Simulation summary

## IrF(ads) → Ir(ads) + F(ads) on H-covered Ir(211) (5.5 H atoms/nm²), in-plane cell area 1.09 nm²
rev-vdW-DF2 results
Ir-F distance in the transition state (breaking bond): 2.87 Å
magnitude of the transition state's imaginary frequency (rigid slab): 37 cm-1
net Bader charge on the adsorbate in the transition state: -0.54 e
zero-point correction to the forward barrier: -0.01 eV